First-principles data

| Compound | Case | Theory | Remark | Base-10 logarithm of the rate constant (s⁻¹) at 300 °C, with the adsorbed state as the initial state | Base-10 logarithm of the rate constant (s⁻¹) at 400 °C, with the adsorbed state as the initial state |
|---|---|---|---|---|---|
| α-cristobalite SiO₂(101) with single silanols (one OH per surface Si) at 4.9 per nm² | reaction O-H* + SiH4 → O-SiH3* + H2 (first ligand exchange), cell cross-section 1.63 nm² parallel to the surface | transition-state theory on HSE06-D3(BJ)//r2SCAN+rVV10 | r2SCAN+rVV10 missed its lab check on barriers | -2.5 | -0.5 |